First-principles data

formula, symmetry, case, theory, remark, result
Sn2Pd9Hf, "P4/mmm, #123", "neutral point defect Vac_{Pd} (site 3 of 4), 24-atom supercell, elemental reference states", PBEsol, -, defect formation energy 1.51 eV
Pb3S2Se, "Immm, #71", "(001) facet, 12.7 Å thick layer", LDA, doubtful: it includes the strain energy of another functional's geometry, surface energy 0.55 J/m2
Ag2HgSiSe4, Pmn21, -, PET-MAD-S 1.6 (machine-learned potential), -, atomic volume 25.8 Å^3/atom
Pt6Ni5P, Immm, "(001) surface, 17.2 Å film", r2SCAN, -, DOS near EF (about ±0.2 eV) 0.972 states/eV per atom; spin polarization around the Fermi energy -57.76 %; maximum local spin moment 1.030 Bohr magnetons
Pd5Ni, P4/mmm, "(110) surface, 3.8 Å film", HISS, -, maximum local spin moment 1.615 Bohr magnetons
alpha-tungsten carbide, -, "point defect S_{C}, 1 out of 18", r2SCAN, -, DOS near EF (about ±0.4 eV) 0.111 states/eV per atom
Ag2Pd5Mo, "I4/mmm, #139", -, MACE-MPA-0 (machine-learned potential), -, atomic volume 15.9 Å^3/atom
NiPt5Co4, "P4/mmm, #123", -, AM05, -, theoretical energy band gap 0.00 eV
BiLi9Sb2, "Immm, #71", "(001) facet, 13.9 Å thick layer", r2SCAN, -, surface energy 0.56 J/m2
CrCuSrAs2, "I-4m2, #119", "(100) facet, 8.0 Å thick layer", r2SCAN, -, E_vac − EF 4.09 eV
Mn3NbTiHf, "I4/mmm, #139", -, PET-OMat-S (machine-learned potential), -, G_VRH 60.29 GPa; E_VRH 160.9 GPa; max. Γ phonon freq. (computed cell) 253.1 cm-1; formation energy referenced to the P4/mmm phases of Ti2NbMn3 and Hf2NbMn3 13.48 meV per atom; VRH Poisson's ratio 0.334; polycrystalline longitudinal sound velocity 5.121 km/s
ordered AlP0.2Sb0.8, "R3m, #160", "(11-20) facet, 6.4 Å thick layer", HSE06, -, VBM depth below vacuum 5.45 eV
In4Al3P6Sb, P1, -, r2SCAN, -, cell parameter a 4.112 Å; lattice parameter b 7.082 Å; c lattice constant 12.34 Å
Ir5Al6, Immm, "(001) surface, 19.0 Å film", HSE06, -, theoretical energy band gap 0.00 eV
manganese, "R-3m, #166", "(10-11) facet, 10.6 Å thick layer", PBEsol, doubtful, DOS near EF (about ±0.2 eV) 1.323 states/eV per atom; spin polarization around the Fermi energy -3.52 %; maximum local spin moment 1.911 Bohr magnetons
Y3CoTe, P21/m, -, HSE06, -, DOS near EF (about ±0.4 eV) 0.539 states/eV per atom